DFT (r2SCAN) run on InIr₂Zr₂ (P4/mbm) finished: ωp = 4.27 eV, root-mean-square Fermi velocity = 5.09 ×10⁵ m/s, ρλ = 14.8 ×10⁻¹⁶ Ω m², ωp,min = 4.11 eV, largest intraband plasma frequency = 4.34 eV, resistivity–mean free path product along the best axis = 13.5 ×10⁻¹⁶ Ω m²